ThCr2Ge2 (I4/mmm): theory against experiment

Lattice constant a
- calculated, DFT (PBEsol): 4.094 Å
- measured: 4.11 Å (ThCr2Si2 type)

Lattice constant c
- calculated, DFT (PBEsol): 10.6 Å
- measured: 10.83 Å (ThCr2Si2 type)